Simulation summary

the reaction MoCp2Cl2* + B* → MoCp2Cl* + BCl* on Mo(110) precovered with 24.0 B per nm², 1.75 nm² cell by r²SCAN+rVV10//rev-vdW-DF2 (remark: the same calculation in rev-vdW-DF2 missed its lab check on clean surfaces' barriers; the search may have missed a lower arrangement of the layer; the path may rise further; only an estimate, as no saddle converged) => energy barrier measured from the isolated adsorbed reactants 1.16 eV
NH3* + Cl* → NH2* + HCl* on Rh(211) (5.6 Cl/nm² precoverage), slab area 1.07 × 10⁻¹⁴ cm² per cell by rev-vdW-DF2 (remark: this method missed its lab check on clean surfaces' barriers; the layer rearranges into a higher form than its reference, and a lower one may exist) => energy barrier measured from the isolated adsorbed reactants 1.65 eV, E_a,rev (from separately adsorbed products) 0.49 eV
reaction Ir(CH2CHCHCH2)(Cp)* + O* → Ir(CH2CHCCH2)(Cp)* + OH* on Ir(111) precovered with 7.4 O per nm², slab area 1.61 × 10⁻¹⁴ cm² per cell by RPBE//rev-vdW-DF2 (remark: the barrier may be too high, as the path starts above the reactants' lowest state; a lower path, on which other bonds change too, may exist) => energy barrier measured from the isolated adsorbed reactants 1.76 eV